DFT results

Calculations on TiN(001)/a-HfO2/TiN(001) stack with an interstitial B (1.3 Å from the electrode's outer plane at interface 1, 8.6×10¹³ per cm²) with DFT (r2SCAN) (remark: one site in one model; not checked against measurements) yield a formation energy at the electrode's Fermi level (against α-rhombohedral B) of 1.81 eV.